{"compound": "alpha-cristobalite SiO2 (101) surface carrying 4.9 × 10¹⁴ single silanols/cm²", "system": "band of the Ge-O stretch of OH bonded to Ge (mixed with the motion of the slab's own bonds; the lower in wavenumber of 2 such; one mode per cell) at the reacting site after the step Ge-O-H* + Hf(NMe2)4 → Ge-O-Hf(NMe2)3* + HNMe2 (earlier: GeCl4 binds at O-H and loses Cl as HCl, then H2O replaces the grafted group's Cl with OH, releasing HCl (three times)), in-plane cell area of 1.6 nm²", "method": "rev-vdW-DF2", "remark": "the product may have lower forms", "mean length of the bonds involved in the stretch [Å]": 1.781}
{"compound": "clean Si(001)-2×1", "system": "band of the symmetric B-H stretch of BH2 bonded to Si and Sn (one mode per cell) at the reacting site after the step BH3(g) → BH2* + H* (at the two atoms of one dimer (bare Si and bare Sn)), 2.4 nm² cell", "method": "r2SCAN+rVV10", "remark": "the product may have lower forms", "mean length of the bonds involved in the stretch [Å]": 1.200, "longitudinal interatomic force constant (Cartesian IFC) of the bond [eV/Å²]": 20.8}
{"compound": "amorphous InGaZnO4 slab bearing 6.9 OH per square nanometer of surface", "system": "band of the O-H stretch of hydrogen-bonded OH bonded to In and Zr (one mode per cell) at the reacting site before the step O-ZrCl3* + H2O → O-ZrCl2(OH)* + HCl (earlier: ZrCl4 binds at O-H and loses Cl as HCl), in-plane cell area of 1.2 nm²", "method": "r2SCAN+rVV10", "remark": "one small patch, and a learned potential made the glass; other bonds also changed, which the equation doesn't show", "mean length of the bonds involved in the stretch [Å]": 1.031, "longitudinal interatomic force constant (Cartesian IFC) of the bond [eV/Å²]": 22.4, "H···O hydrogen-bond length [Å]": 1.50}
{"compound": "Ru(0001), with a quarter layer of O in hcp hollows (2×2)", "system": "band of the Pt-C stretch of CH3 bonded to Pt (one mode per cell) at the reacting site after the step Pt(MeCp)Me3 → Pt(MeCp)Me2* + Me*, in-plane cell area of 1.0 nm²", "method": "rev-vdW-DF2", "remark": "the product may have lower forms", "mean length of the bonds involved in the stretch [Å]": 2.094}